First-principles data

With TASK on r²SCAN geometries, we obtain for MgZnO2 (Pmc21) with Si on 12.5% of the Mg sites (2.6×10²¹ cm⁻³) (ordered alloy, periodic array of neutral dopants, at the undoped r2SCAN lattice, no spin-orbit coupling) (remark: not checked against measurements) a Fermi level above the conduction band edge (undoped host with as many electrons in jellium) of 2.185 eV. Calculations on a complex of scandium replacing zirconium and niobium replacing zirconium in baddeleyite (ZrO₂) (charge +1, spin 1/2, about C1 symmetry, nucleus: Nb with 7 O at 1.87 to 2.32 Å, part of the defect, 4.27 Å from the atom with the most spin) with HSE06 (remark: transition-metal guests' couplings missed their lab check; a lower, rearranged state exists) yield an isotropic ⁹³Nb hyperfine coupling a of 0.10 MHz and an axial ⁹³Nb hyperfine coupling b (A∥ = a + 2b) of -0.14 MHz.